Calculated properties

## β1-NiZn (P4/mmm, no. 123), (110) slab, film 9.4 angstroms in thickness
r2SCAN+rVV10 results
near-Fermi-level density of states (DOS, window half-width ≈ 0.2 eV): 0.453 states/eV per atom

## AuBi2, (111)-oriented slab, ca. 8 Å thick, outermost bismuth exchanged for silver
RPBE results
near-Fermi-level density of states (DOS, window half-width ≈ 0.2 eV): 0.487 states/eV per atom